| crystal | space group | system | functional | remark | result |
|---|---|---|---|---|---|
| YSc2Al2N5 | No. 160 | - | WC | - | calculated electronic band gap 0.26 eV |
| MgMnSe2 | No. 123 | at 5 GPa | PBEsol | not the ground state | atomic volume 18.0 Å³/atom |
| C7H9NO2S | No. 1 | - | HISS | - | calculated direct band gap 5.508 eV |
| Ti2PtCuAl2 | No. 187 | - | HSE06 | - | calculated electronic band gap 0.00 eV |